Computed values

| crystal | space group | system | functional | shortest Pd–Ge bond length, q = 0 [Å] | Pd dopant offset from the lattice site at q = 0 [Å] | shortest Pd–Ge bond length, q = -1 [Å] | Pd dopant offset from the lattice site at q = -1 [Å] |
|---|---|---|---|---|---|---|---|
| zinc-blende GeSi | No. 216 | Pd incorporated on the Si sublattice | HSE06 hybrid DFT | 2.37 | 0.24 | 2.38 | 0.14 |